Q: What does r²SCAN give for Sn at the (11-22)[1-100] symmetric tilt grain boundary in hcp Ru (substituting for Ru, 4.23 solute atoms per nm²)?
A: The min. Sn-Ru interatomic distance, d_min is 2.65 Å, the Bader charge qB of the Sn impurity is 0.64 e and the extra boundary-normal displacement of the grains compared with the clean boundary (positive = expansion) is 0.13 Å.